Formula	Symmetry	Case	Theory	Remark	Result
Hf3Zr2S8Te2	-	isolated sheet	HSE06	-	calculated maximum gap around the Fermi energy 0.641 eV; calculated HOMO-LUMO energy gap ΔE_HL 0.641 eV
(10-10)-oriented Mg3IrCu2 surface	P-3m1, No. 164	3.8 Å thick layer	GGA-PBEsol	-	calculated E_g 0.00 eV
Ru11Rh3	P3m1, No. 156	point defect Au_Ru (site 5 of 11), 3.03% Au substitution	TPSS	-	D(E) averaged from about 0.4 eV below to about 0.4 eV above E_F 0.967 states/eV per atom
Ti2AlC	R-3m	neutral N interstitial, 28-atom cell	HSE06	-	D(E) averaged from about 0.4 eV below to about 0.4 eV above E_F 0.302 states/eV per atom
MnCoGe	P31m, No. 157	point defect V_Ge (q = 0) (next to 6 Co and 3 Mn), 27-atom host supercell, chemical potentials taken from the elemental phases	vdW-DF2	doubtful: it includes the strain energy of another functional's geometry	ΔE_f -0.56 eV
TaNb2Al	P4/mmm	(110) surface, 7.2 Å film	PBEsol+DMFT	-	maximum PM-phase persistent d-shell moment 0.199 Bohr magnetons; largest instantaneous d-shell moment m_inst 1.795 Bohr magnetons; quasiparticle mass enhancement 1.095
Ni4Co8PdPt3	P3m1, No. 156	-	EAM (force field)	-	B_0 184 GPa
(110)-oriented MgTi4Rh5 surface	P4/mmm, No. 123	4.4 Å thick layer	r²SCAN+SOC	-	work function Φ 4.24 eV
SrSc2FeO6	R-3, No. 148	point defect Ru_Fe, substitution level 1/4	r²SCAN+rVV10	doubtful: the cells may differ in a second way, such as a distortion that only some of them made, so their differences needn't come from the stated change	ΔE_sub -0.44 eV
CaPd7	Fm-3m, No. 225	point defect V_Pd (q = 0) (next to 12 Pd), Pd-rich environment, 32 atoms per supercell	GGA-PBEsol	-	ΔE_f 2.22 eV
antiperovskite La3InN	-	point defect V_La (q = 0), 40-atom host supercell, chemical potentials taken from the elemental phases	LAK	doubtful: it includes the strain energy of another functional's geometry	ΔE_f 1.58 eV
B2 PdAl	Pm-3m	Na substituting for Pd, 1 in 16	r²SCAN	-	D(E) averaged from about 0.4 eV below to about 0.4 eV above E_F 0.313 states/eV per atom
Au5Ag6Cu	Immm, No. 71	point defect V_Ag (q = 0) (next to 4 Ag, 6 Au and 2 Cu), simulation box of 36 atoms	optPBE-vdW	-	D(E) averaged from about 0.4 eV below to about 0.4 eV above E_F 0.269 states/eV per atom
(100)-oriented SrHF surface	P4/nmm, No. 129	14.3 Å thick layer	HSE06	-	calculated direct band gap 4.148 eV
ordered Mg0.5Cd0.5S	R3m, No. 160	point defect Mg_i (q = 0), simulation box of 32 atoms	r²SCAN	-	max. displacement of host atoms 2.938 Å
LiNbCoAl	F-43m	-	GGA-PBEsol	-	B_0 155 GPa
Cd7HgO8	Cmmm	-	HSE06+D3(BJ)	doubtful: it includes the strain energy of another functional's geometry	mixing enthalpy with respect to Pnma HgO and Pnma CdO 21.09 meV atom⁻¹
purple plague (AuAl2)	-	point defect Mg_Al, 6.25% Mg substitution	MS-B86bl	-	D(E) averaged from about 0.4 eV below to about 0.4 eV above E_F 0.287 states/eV per atom
(11-20)-oriented Co2PdNi surface	P-6m2, No. 187	3.8 Å thick layer	GGA-PBEsol	-	surface energy per unit area 2.38 J m-2
rhombohedral Mn5Al8	-	point defect Mg_Al (next to 9 Al and 3 Mn), substitution level 1/16	GGA-PBEsol	-	D(E) averaged from about 0.4 eV below to about 0.4 eV above E_F 0.710 states/eV per atom; spin polarization near the Fermi level -10.95 %; total magnetization of the cell 2.245 Bohr magnetons; largest atomic spin magnetic moment 0.858 Bohr magnetons
Au4Cu5Zn	C2/m, No. 12	-	GGA-PBEsol	-	D(E) averaged from about 0.2 eV below to about 0.2 eV above E_F 0.287 states/eV per atom
In4B4P2Sb3As3	Fmm2, No. 42	-	PET-OMAD-S (machine-learned potential)	-	B_0 78 GPa
Zr5Co2Ga	I4/mcm, No. 140	point defect Sn_Ga, substitution level 1/4	MS-PBEl	-	D(E) averaged from about 0.4 eV below to about 0.4 eV above E_F 1.152 states/eV per atom
(11-20)-oriented CoAg2Al2 surface	R3m, No. 160	4.2 Å thick layer	GGA-PBEsol	-	net spin moment 0.27 μB/atom